Simulation summary

Task: estimate the PBEsol result for W3MoSe4Te4 (space group Pmm2) (+2% uniaxial strain along [001], other dimensions held).
Answer: hole effective mass (harmonic mean over directions) 1.137 m_0